{"compound": "bare silicon (111) in the adatom and rest-atom (2×2) reconstruction", "system": "Br atom (bonded to Si of the surface) of reacted HBr (split into Br (on Si) and H (on Si)), surface concentration Γ = 0.65 nm⁻²", "method": "r2SCAN on r2SCAN+rVV10 geometries", "remark": "the real surface's full reconstruction is left out; other products may be lower", "ground-state partial charge on Br from Bader analysis [e]": -0.68, "q_Bader(Br) with the core hole (hole charge included) [e]": 0.02, "Bader electron gain ΔN of the adsorbate in response to core ionization (overestimates the transferred charge)": 0.30}